Simulation summary

According to DFT-LDA, a (101̄0) slab of hexagonal RbC₈ (space group P6/mmm) (8.6 Å film) has a work function of 3.37 eV.